Within r²SCAN, MoW [#227] is found to have a bulk elastic modulus of 296 GPa.
Within r²SCAN, Na2CdSiS4 [I-42m] is found to have a bulk elastic modulus of 42 GPa.
RuSe₂ [#164] was studied in optB88-vdW, where its bulk elastic modulus equals 57 GPa.
Within SevenNet-0 (machine-learned potential), SnTi₃O [#221] is found to have a bulk elastic modulus of 137 GPa.